At the r2SCAN level, Ta4CdC2 in P63/mmc, hexagonal shows a magnetic moment of 0.00 μB per atom. According to HSE06, magnesium hafnate (MgHfO3) in R3c, rhombohedral has a magnetic moment of 0.00 μB per atom. According to r2SCAN+rVV10, ordered RbCdBr0.5Cl2.5 in Pmc21, orthorhombic has a magnetic moment of 0.00 μB per atom. At the r2SCAN+rVV10 level, B2AsP in P3m1, trigonal shows a magnetic moment of 0.00 μB per atom. At the HSE06+D3 level, GaI in Cmcm shows a magnetic moment of 0.00 μB per atom. According to r2SCAN, Ti2Au in I4/mmm, tetragonal has a magnetic moment of 0.00 μB per atom. At the PBEsol level, CsCa2Cu9As5 in P-6m2, hexagonal shows a magnetic moment of 0.00 μB per atom. At the r2SCAN+rVV10 level, ordered In0.5Al0.5Te in I-42d, tetragonal shows a magnetic moment of 0.00 μB per atom. At the r2SCAN+rVV10 level, MgIn4ON4 in Pmn21 shows a magnetic moment of 0.00 μB per atom. At the HSEsol level, Mg15AlGe16CSb31 in P1 shows a magnetic moment of 0.00 μB per atom. According to r2SCAN, catangasite (CTGS) has a magnetic moment of 0.00 μB per atom. At the r2SCAN level, Cu2ReO5 in P-1 (remark: the magnetic order is undecided) shows a magnetic moment of 0.12 μB per atom. According to r2SCAN, CsBa6Zr7O21 in P63/mmc, hexagonal (remark: the magnetic order is undecided) has a magnetic moment of 0.03 μB per atom. At the r2SCAN+U level, Ni6VO8 in Fm-3m, cubic shows a magnetic moment of 0.07 μB per atom. According to r2SCAN, Cs3Cu2Cl5 in Pnma, orthorhombic has a magnetic moment of 0.00 μB per atom. According to r2SCAN, CaAs in P-62m, hexagonal has a magnetic moment of 0.00 μB per atom. According to r2SCAN+rVV10, BaNb3Te3 in P21/m (remark: the magnetic order is undecided) has a magnetic moment of 0.00 μB per atom. At the r2SCAN+U level, Ga2Mo3O12 in R-3c shows a magnetic moment of 0.00 μB per atom. According to HSE06, MgBeF4 in I41/amd, tetragonal has a magnetic moment of 0.00 μB per atom. According to HSE06, Ga4Se3S in P3m1 has a magnetic moment of 0.00 μB per atom. At the r2SCAN level, Ti3N2 in C2/m shows a magnetic moment of 0.00 μB per atom. According to r2SCAN, V9N4 in R-3m has a magnetic moment of 0.00 μB per atom. According to r2SCAN, ThMgSbN in P4/nmm has a magnetic moment of 0.00 μB per atom. According to r2SCAN+rVV10, NaLiZnSnS4 in I-4 has a magnetic moment of 0.00 μB per atom. According to r2SCAN+rVV10, Cs2HfS4 in Cmcm has a magnetic moment of 0.00 μB per atom. According to r2SCAN, V15OsB16 in Pm, monoclinic has a magnetic moment of 0.00 μB per atom. At the r2SCAN level, LiCuAl in Imma, orthorhombic shows a magnetic moment of 0.00 μB per atom. According to PBEsol, Ni9As8 in Fm-3m has a magnetic moment of 0.00 μB per atom. At the r2SCAN+rVV10 level, Cs2NiTeS2 in P21/m, monoclinic shows a magnetic moment of 0.00 μB per atom. According to r2SCAN, Cu2InGaS4 in I-42m has a magnetic moment of 0.00 μB per atom. At the r2SCAN level, Ta6WFe6 in R-3m shows a magnetic moment of 0.00 μB per atom. At the r2SCAN+rVV10 level, Pb2Bi2O4Se in I4/mmm shows a magnetic moment of 0.00 μB per atom.